Ga₇AlAs₇Sb (space group R3m), V_Ga× (site 7 of 7), supercell size: 48 atoms; DFT-r2SCAN; mean outward shift of the defect site's first shell of neighbours -0.196 Å; largest shift of a host atom 0.275 Å